Simulation summary

## interstitial O near the SiO$_2$/4H-SiC interfaces on both polar faces, 4.9 Å inside 4H-SiC at interface 2 with SiO$_2$ (C face, (000-1)), bonds to 1 C plus 2 Si in the +2 charge state and to 3 Si in the -2 charge state
HSE results
remark: one site in one model; shallow levels aren't counted
q(E$_F$ = E$_{VBM}$), 4H-SiC: 1 e
defect charge state with the Fermi level at the conduction band edge of 4H-SiC: -2 e